Simulation summary

AsLi<sub>2</sub>S<sub>4</sub>Tl [I-42m] was studied in PET-OMat-S (machine-learned potential), where its formation energy equals -0.65 eV/atom.

ordered AuIn<sub>0.25</sub>Ga<sub>0.25</sub>Al<sub>0.5</sub>S<sub>2</sub> [Amm2] was studied in PBEsol, where its formation energy equals -0.44 eV/atom.

Within LDA, CaMn2O3 [Cmmm] (remark: doubtful: it includes the strain energy of another functional's geometry) is found to have a formation energy of -2.07 eV/atom.

Within RPA@r2SCAN, B<sub>4</sub>BiP<sub>2</sub>Sb [P3m1] is found to have a formation energy of 0.21 eV/atom.

Within LDA, RbAuF<sub>4</sub> (rubidium tetrafluoroaurate) [P4/mmm] is found to have a formation energy of -1.79 eV/atom.

F<sub>6</sub>NO<sub>2</sub>Sb [Cmmm] was studied in LDA (remark: doubtful: it includes the strain energy of another functional's geometry), where its formation energy equals -1.87 eV/atom.

La<sub>2</sub>P<sub>3</sub>Pd<sub>2</sub>Pt<sub>2</sub> [I-4m2] was studied in PBEsol, where its formation energy equals -1.21 eV/atom.

Within r2SCAN, YLuAu2In4 [Amm2] is found to have a formation energy of -0.58 eV/atom.

FeGaMnW [P-43m] was studied in PBEsol, where its formation energy equals -0.12 eV/atom.

Within PBEsol, Ag2Cu3 [I4/mmm] is found to have a formation energy of 0.08 eV/atom.

Within PET-OMAD-S (machine-learned potential), Mg₂Pb₂SbPAs₂ [P1] is found to have a formation energy of -0.03 eV/atom.

Within MACE-MPA-0 (machine-learned potential), Ru3Ir [Immm] is found to have a formation energy of 0.45 eV/atom.